Simulation summary

Crystal & Symmetry & Functional & Hole eff. mass (directional harmonic avg.) [m₀] & Hill shear modulus [GPa] & Hill Young's modulus E$_H$ [GPa] & C11 [GPa] & C12 [GPa] \\
\hline
SnPtS$_4$ & P-3m1, #164 & PBE+D3(BJ) & 1.317 & 28.99 & 71.58 & 165.1 & 47.36 \\